Computed values

Q: What does DFT (PBEsol) give for a neutral Mg-on-Ga antisite (MgGa) in Al2Ga2ZnMgO8 [Imm2] (28-atom supercell)?
A: The total spin moment per cell is 0.997 Bohr magnetons and the largest local spin magnetic moment μ_spin is 0.124 Bohr magnetons.

Q: What does DFT (r2SCAN) give for Ga replacing Ni (GaNi) in Cu3Au-type Ni3Pt (on 1 of 24 sublattice sites) (remark: doubtful)?
A: The total spin moment per cell is 21.36 Bohr magnetons.

Q: What does hybrid DFT (HSE06) give for neutral interstitial Sc (Sc_i) in Sc2S3 [R-3] (30-atom supercell) (remark: doubtful)?
A: The total spin moment per cell is 0.500 Bohr magnetons and the largest local spin magnetic moment μ_spin is 0.259 Bohr magnetons.

Q: What does hybrid DFT (HSE06) give for Sr replacing Rb (SrRb) in BiK2Rb [Fm-3m] (on 1 of 8 sublattice sites) (remark: doubtful)?
A: The total spin moment per cell is 1 Bohr magnetons.

Task: estimate the DFT (PBEsol) result for Cr substituting for Cu in H2CuSe2O6 [P21/c] (1 in 4) (remark: not the ground state).
Answer: total spin moment per cell 5 Bohr magnetons and largest local spin magnetic moment μ_spin 2.458 Bohr magnetons

Task: estimate the DFT (r2SCAN) result for Eu replacing La (EuLa) in rhombohedral GaLaO3 (dopant: Eu, 25%).
Answer: total spin moment per cell 6 Bohr magnetons and largest local spin magnetic moment μ_spin 6.118 Bohr magnetons

Q: What does BLYP+D3 give for a neutral Zn vacancy (6-fold site) in CdZnSiO4 [Cm] (28-atom cell)?
A: The total spin moment per cell is 1.989 Bohr magnetons and the largest local spin magnetic moment μ_spin is 0.443 Bohr magnetons.

Q: What does DFT (PBEsol) give for a neutral Rb-site vacancy (VRb) (6-fold site) in MnRb4Br6 [R-3c] (44-atom supercell)?
A: The total spin moment per cell is 19 Bohr magnetons and the largest local spin magnetic moment μ_spin is 4.413 Bohr magnetons.

Q: What does rVV10 give for Sb replacing S (SbS) (site 2 of 3) in ordered GaTe0.625S0.375 [P3m1] (on 1 of 9 sublattice sites) (remark: doubtful)?
A: The total spin moment per cell is 0.103 Bohr magnetons and the largest local spin magnetic moment μ_spin is 0.022 Bohr magnetons.

Q: What does hybrid DFT (HSE06) give for neutral interstitial Sn (Sn_i) in Pt2SnTiS8 [P3m1] (36-atom supercell) (remark: doubtful: the k-mesh, or the interpolation on it, may be too coarse)?
A: The total spin moment per cell is 0.500 Bohr magnetons.

Task: estimate the DFT-LDA result for Sb replacing Te (SbTe) (site 3 of 3) in Mo2W2S5Te3 [P3m1] (on 1 of 9 sublattice sites) (remark: doubtful).
Answer: total spin moment per cell 0.017 Bohr magnetons and largest local spin magnetic moment μ_spin 0.003 Bohr magnetons

Task: estimate the r2SCAN+rVV10 result for Sn replacing Ti (SnTi) in ordered TiCl1.5I1.5 [Amm2] (on 1 of 8 sublattice sites) (remark: doubtful: the cells may differ in a second way, such as a distortion that only some of them made, so their differences needn't come from the stated change).
Answer: total spin moment per cell 6 Bohr magnetons and largest local spin magnetic moment μ_spin 1.012 Bohr magnetons

Q: What does DFT (r2SCAN) give for Pb substituting for Bi (site 2 of 2) in CsBi2Br7 [P-1] (1 in 8)?
A: The total spin moment per cell is 1 Bohr magnetons and the largest local spin magnetic moment μ_spin is 0.177 Bohr magnetons.

Task: estimate the DFT (r2SCAN) result for K replacing Sr (KSr) in ordered Sr0.25Ca0.75O [Pm-3m] (on 1 of 4 sublattice sites).
Answer: total spin moment per cell 1 Bohr magnetons and largest local spin magnetic moment μ_spin 0.150 Bohr magnetons

Task: estimate the r2SCAN+D3(BJ) result for As replacing S (AsS) (site 1 of 6) in ordered HfS1.5Se0.5 [P3m1] (dopant: As, 4.17%) (remark: doubtful: the moment doesn't fit the electron count, so bands are partly filled on this k-mesh).
Answer: total spin moment per cell 0.556 Bohr magnetons and largest local spin magnetic moment μ_spin 0.172 Bohr magnetons

Q: What does r2SCAN+rVV10 give for Re replacing vanadium (Re_V) (5-fold site) in V2O5 [P-1] (on 1 of 8 sublattice sites)?
A: The total spin moment per cell is 2.001 Bohr magnetons and the largest local spin magnetic moment μ_spin is 0.705 Bohr magnetons.

Q: What does DFT (r2SCAN) give for K substituting for Rb in Rb2MnSe2 [Ibam] (1 in 12) (remark: not the ground state)?
A: The total spin moment per cell is 30 Bohr magnetons and the largest local spin magnetic moment μ_spin is 4.443 Bohr magnetons.

Q: What does DFT (r2SCAN) give for N replacing C (NC) in CoYC [P42/mmc] (on 1 of 8 sublattice sites) (remark: doubtful)?
A: The total spin moment per cell is 9.687 Bohr magnetons.

Q: What does DFT (PBEsol) give for a neutral Sb vacancy (site 3 of 4) in a sheet of Sb4STe5 (20-atom cell) (remark: doubtful: the moment doesn't fit the electron count, so bands are partly filled on this k-mesh)?
A: The total spin moment per cell is 1.204 Bohr magnetons and the largest local spin magnetic moment μ_spin is 0.229 Bohr magnetons.

Q: What does DFT (PBEsol) give for N replacing O (NO) (next to 1 Lu and 2 Ta) in TaLuO4 [C2/m] (on 1 of 24 sublattice sites)?
A: The total spin moment per cell is 1 Bohr magnetons and the largest local spin magnetic moment μ_spin is 0.561 Bohr magnetons.

Q: What does DFT (PBEsol) give for Ge substituting for P in LiNiPO4 [Cmcm] (1 in 6) (remark: doubtful: the moment doesn't fit the electron count, so bands are partly filled on this k-mesh)?
A: The total spin moment per cell is 12.09 Bohr magnetons and the largest local spin magnetic moment μ_spin is 1.598 Bohr magnetons.

Task: estimate the DFT (r2SCAN) result for Cl substituting for O in Cs2KIrO6 [Fm-3m] (1 in 24).
Answer: total spin moment per cell 1 Bohr magnetons and largest local spin magnetic moment μ_spin 0.355 Bohr magnetons

Task: estimate the DFT (r2SCAN) result for Al replacing Sn (AlSn) in SnMnAg2S4 [I-4] (on 1 of 4 sublattice sites) (remark: doubtful).
Answer: total spin moment per cell 0.000 Bohr magnetons and largest local spin magnetic moment μ_spin 4.219 Bohr magnetons

Q: What does vdW-DF2 give for Se substituting for Ga (site 2 of 2) in monoclinic Ga2S3 [Cc] (8.33% Se)?
A: The total spin moment per cell is 1 Bohr magnetons and the largest local spin magnetic moment μ_spin is 0.349 Bohr magnetons.

Task: estimate the r2SCAN+rVV10 result for Zn substituting for B in h-BN [P63/mmc] (1 in 24).
Answer: total spin moment per cell 1 Bohr magnetons and largest local spin magnetic moment μ_spin 0.158 Bohr magnetons

Q: What does r2SCAN+rVV10 give for Bi substituting for Sn (site 2 of 3) in HfSn3S5Se3 [Pm] (1 in 9) (remark: doubtful)?
A: The total spin moment per cell is 0.500 Bohr magnetons and the largest local spin magnetic moment μ_spin is 0.056 Bohr magnetons.

Task: estimate the DFT (r2SCAN) result for a neutral Sb-on-Ga antisite (SbGa) (site 2 of 6) in Ga6InAs4Sb3 [P1] (28-atom supercell).
Answer: total spin moment per cell 0.000 Bohr magnetons and largest local spin magnetic moment μ_spin 0.000 Bohr magnetons

Task: estimate the r2SCAN+rVV10 result for a neutral Cd vacancy (site 4 of 4) in Cd4ZnSSe4 [R3m] (30-atom cell) (remark: doubtful: the moment doesn't fit the electron count, so bands are partly filled on this k-mesh).
Answer: total spin moment per cell 1.059 Bohr magnetons and largest local spin magnetic moment μ_spin 0.432 Bohr magnetons

Q: What does optPBE-vdW give for a neutral Ga-site vacancy (VGa) in NbGaO4 [I41md] (36-atom supercell)?
A: The total spin moment per cell is 2.982 Bohr magnetons and the largest local spin magnetic moment μ_spin is 0.580 Bohr magnetons.

Q: What does r2SCAN+rVV10 give for Mg replacing Sn (MgSn) in SnZnAg2S4 [I-42m] (on 1 of 4 sublattice sites) (remark: doubtful: the moment doesn't fit the electron count, so bands are partly filled on this k-mesh)?
A: The total spin moment per cell is 0.769 Bohr magnetons and the largest local spin magnetic moment μ_spin is 0.062 Bohr magnetons.

Task: estimate the DFT (r2SCAN) result for Sb replacing Pb (SbPb) in a sheet of PbFAt (on 1 of 8 sublattice sites).
Answer: total spin moment per cell 1 Bohr magnetons and largest local spin magnetic moment μ_spin 0.356 Bohr magnetons

Task: estimate the DFT-LDA result for Si replacing Ga (SiGa) in GaIn5P2As4 [P3m1] (on 1 of 4 sublattice sites) (remark: doubtful).
Answer: total spin moment per cell 0.256 Bohr magnetons and largest local spin magnetic moment μ_spin 0.024 Bohr magnetons